formula  symmetry  functional  remark  result
CsRbMgI4  I4mm  r²SCAN  -  polycrystalline shear modulus in the Voigt-Reuss-Hill approximation 5.42 GPa; modulus of elasticity (Hill average) 14.31 GPa; ΔH_mix relative to Cs2MgI4 (I4/mmm) and Rb2MgI4 (I4/mmm) 1.428 meV/atom; polycrystalline longitudinal sound velocity 2.287 km s⁻¹
ordered Hg0.25Cd0.75S  Amm2  r²SCAN  -  polycrystalline shear modulus in the Voigt-Reuss-Hill approximation 16.38 GPa; modulus of elasticity (Hill average) 45.07 GPa; Poisson's ratio (Voigt–Reuss–Hill average) 0.376; polycrystalline longitudinal sound velocity 3.901 km s⁻¹; transverse acoustic velocity v_T in polycrystalline form 1.740 km s⁻¹; Debye temperature Θ_D from the average sound velocity 198.4 K
Sc2Pt4AlGe  Amm2  MACE-MPA-0 (machine-learned potential)  -  polycrystalline shear modulus in the Voigt-Reuss-Hill approximation 59.11 GPa; modulus of elasticity (Hill average) 157.2 GPa; Poisson's ratio (Voigt–Reuss–Hill average) 0.329; polycrystalline longitudinal sound velocity 4.406 km s⁻¹; transverse acoustic velocity v_T in polycrystalline form 2.223 km s⁻¹; Debye temperature Θ_D from the average sound velocity 289.6 K
Zr3Fe2Au  P4/mmm  EAM (force field)  -  polycrystalline shear modulus in the Voigt-Reuss-Hill approximation 40.11 GPa; modulus of elasticity (Hill average) 109.5 GPa; elastic stiffness constant C11 183.6 GPa; elastic stiffness constant C12 108.6 GPa; elastic stiffness constant C13 124.5 GPa; elastic stiffness constant C33 145.7 GPa
InGa2As2Sb  I-4m2  GGA-PBEsol  -  polycrystalline shear modulus in the Voigt-Reuss-Hill approximation 31.73 GPa; modulus of elasticity (Hill average) 80.41 GPa; elastic stiffness constant C11 104.4 GPa; elastic stiffness constant C12 24.68 GPa; elastic stiffness constant C13 42.92 GPa; elastic stiffness constant C33 87.88 GPa
LaAuPH  P3m1  r²SCAN  -  polycrystalline shear modulus in the Voigt-Reuss-Hill approximation 49.96 GPa; modulus of elasticity (Hill average) 125.8 GPa; elastic stiffness constant C11 190.5 GPa; elastic stiffness constant C12 66.73 GPa; elastic stiffness constant C13 48.65 GPa; elastic stiffness constant C33 109.5 GPa
CuHg2GaS4  I-4  BEEF-vdW  -  polycrystalline shear modulus in the Voigt-Reuss-Hill approximation 21.10 GPa; modulus of elasticity (Hill average) 56.16 GPa; elastic stiffness constant C11 73.39 GPa; elastic stiffness constant C12 47.43 GPa; elastic stiffness constant C13 46.83 GPa
W4Mo3  C2/m  EAM (force field)  -  polycrystalline shear modulus in the Voigt-Reuss-Hill approximation 141.9 GPa; modulus of elasticity (Hill average) 366.2 GPa; Poisson's ratio (Voigt–Reuss–Hill average) 0.290; polycrystalline longitudinal sound velocity 5.603 km s⁻¹; transverse acoustic velocity v_T in polycrystalline form 3.046 km s⁻¹; Debye temperature Θ_D from the average sound velocity 402.6 K
MnFe5  P6/mmm  PET-OMat-S (machine-learned potential)  -  polycrystalline shear modulus in the Voigt-Reuss-Hill approximation 85.21 GPa; modulus of elasticity (Hill average) 194.4 GPa; elastic stiffness constant C11 205.6 GPa; elastic stiffness constant C12 20.21 GPa; elastic stiffness constant C13 18.30 GPa; elastic stiffness constant C33 298.8 GPa
ordered V2In0.5Al0.5C  P-6m2  PET-OMAD-S (machine-learned potential)  -  polycrystalline shear modulus in the Voigt-Reuss-Hill approximation 105.7 GPa; modulus of elasticity (Hill average) 260.2 GPa; elastic stiffness constant C11 288.5 GPa; elastic stiffness constant C12 94.85 GPa; elastic stiffness constant C13 96.26 GPa; elastic stiffness constant C33 299.4 GPa
In3P2As  Pm  PET-OMat-S (machine-learned potential)  -  polycrystalline shear modulus in the Voigt-Reuss-Hill approximation 29.34 GPa; modulus of elasticity (Hill average) 74.51 GPa; Poisson's ratio (Voigt–Reuss–Hill average) 0.270; hardness (Vickers, empirical estimate) 4.431 GPa
CoPdNi2  P4/mmm  EAM (force field)  -  polycrystalline shear modulus in the Voigt-Reuss-Hill approximation 55.68 GPa; modulus of elasticity (Hill average) 149.3 GPa; elastic stiffness constant C11 255.0 GPa; elastic stiffness constant C12 85.67 GPa; elastic stiffness constant C13 136.8 GPa; elastic stiffness constant C33 181.7 GPa
Ni6In2N  Fm-3m  MACE-MPA-0 (machine-learned potential)  -  polycrystalline shear modulus in the Voigt-Reuss-Hill approximation 54.60 GPa; modulus of elasticity (Hill average) 146.0 GPa; elastic stiffness constant C11 191.5 GPa; elastic stiffness constant C12 127.6 GPa; elastic stiffness constant C44 78.17 GPa; Poisson's ratio (Voigt–Reuss–Hill average) 0.337
MgBe2Te3  Cc  PET-OMat-S+D3(BJ) (machine-learned potential)  -  polycrystalline shear modulus in the Voigt-Reuss-Hill approximation 25.05 GPa; modulus of elasticity (Hill average) 64.51 GPa; Poisson's ratio (Voigt–Reuss–Hill average) 0.288; polycrystalline longitudinal sound velocity 4.235 km s⁻¹; transverse acoustic velocity v_T in polycrystalline form 2.312 km s⁻¹; Debye temperature Θ_D from the average sound velocity 262.2 K
Fe3Pt2Ni7  P-4m2  MACE-MPA-0 (machine-learned potential)  -  polycrystalline shear modulus in the Voigt-Reuss-Hill approximation 100.3 GPa; modulus of elasticity (Hill average) 260.3 GPa; elastic stiffness constant C11 303.5 GPa; elastic stiffness constant C12 167.3 GPa; elastic stiffness constant C13 168.6 GPa; elastic stiffness constant C33 312.8 GPa
Ag2HgSiOTeSe2  Cm  SevenNet-0 (machine-learned potential)  -  polycrystalline shear modulus in the Voigt-Reuss-Hill approximation 8.80 GPa; modulus of elasticity (Hill average) 23.84 GPa; highest Γ-point phonon frequency of the simulation cell 872.5 cm^-1; ΔH_mix relative to Ag2HgSiOTe3 (Cm) and Ag2HgSiOSe3 (Cm) 7.703 meV/atom; Poisson's ratio (Voigt–Reuss–Hill average) 0.354; polycrystalline longitudinal sound velocity 2.547 km s⁻¹
Nb2VMo5  I4/mmm  PET-MAD-S 1.6 (machine-learned potential)  -  polycrystalline shear modulus in the Voigt-Reuss-Hill approximation 73.84 GPa; modulus of elasticity (Hill average) 189.7 GPa; elastic stiffness constant C11 280.8 GPa; elastic stiffness constant C12 86.08 GPa; elastic stiffness constant C13 80.28 GPa; elastic stiffness constant C33 265.4 GPa
Zr5Ru4Cu  P4/mmm  MACE-MPA-0 (machine-learned potential)  -  polycrystalline shear modulus in the Voigt-Reuss-Hill approximation 55.60 GPa; modulus of elasticity (Hill average) 149.8 GPa; elastic stiffness constant C11 267.7 GPa; elastic stiffness constant C12 109.2 GPa; elastic stiffness constant C13 116.5 GPa; elastic stiffness constant C33 246.6 GPa
SrAuCuGe2  I-4m2  PET-OMat-S (machine-learned potential)  -  polycrystalline shear modulus in the Voigt-Reuss-Hill approximation 22.95 GPa; modulus of elasticity (Hill average) 61.61 GPa; elastic stiffness constant C11 114.8 GPa; elastic stiffness constant C12 18.46 GPa; elastic stiffness constant C13 54.46 GPa; elastic stiffness constant C33 109.8 GPa
CsCuF3  P4/mbm  GGA-PBEsol  doubtful  polycrystalline shear modulus in the Voigt-Reuss-Hill approximation 18.75 GPa; modulus of elasticity (Hill average) 47.20 GPa; elastic stiffness constant C11 44.48 GPa; elastic stiffness constant C12 9.70 GPa; elastic stiffness constant C13 25.84 GPa; elastic stiffness constant C33 130.6 GPa
CaPbBi2As2O12  C2  MACE-MPA-0 (machine-learned potential)  -  polycrystalline shear modulus in the Voigt-Reuss-Hill approximation 39.06 GPa; modulus of elasticity (Hill average) 102.0 GPa; highest Γ-point phonon frequency of the simulation cell 603.2 cm^-1; ΔH_mix relative to CaBiAsO6 (P312) and PbBiAsO6 (P312) 8.843 meV/atom; Poisson's ratio (Voigt–Reuss–Hill average) 0.306; polycrystalline longitudinal sound velocity 4.625 km s⁻¹
MnFe4Pt4Ni  P4mm  SevenNet-0 (machine-learned potential)  not the ground state  polycrystalline shear modulus in the Voigt-Reuss-Hill approximation 76.29 GPa; modulus of elasticity (Hill average) 196.7 GPa; elastic stiffness constant C11 259.9 GPa; elastic stiffness constant C12 101.7 GPa; elastic stiffness constant C13 102.4 GPa; elastic stiffness constant C33 266.8 GPa
ordered K0.5Na0.5TlO  Cm  SevenNet-l3i5 (machine-learned potential)  -  polycrystalline shear modulus in the Voigt-Reuss-Hill approximation 8.94 GPa; modulus of elasticity (Hill average) 23.25 GPa; Poisson's ratio (Voigt–Reuss–Hill average) 0.301; polycrystalline longitudinal sound velocity 2.294 km s⁻¹; transverse acoustic velocity v_T in polycrystalline form 1.225 km s⁻¹; Debye temperature Θ_D from the average sound velocity 142.5 K
Ta2Co3Ni3Al4  I4/mmm  MACE-MPA-0 (machine-learned potential)  -  polycrystalline shear modulus in the Voigt-Reuss-Hill approximation 79.58 GPa; modulus of elasticity (Hill average) 208.5 GPa; highest Γ-point phonon frequency of the simulation cell 350.2 cm^-1; ΔH_mix relative to TaCo3Al2 (P4/mmm) and TaNi3Al2 (P4/mmm) 11.25 meV/atom; Poisson's ratio (Voigt–Reuss–Hill average) 0.310; polycrystalline longitudinal sound velocity 5.664 km s⁻¹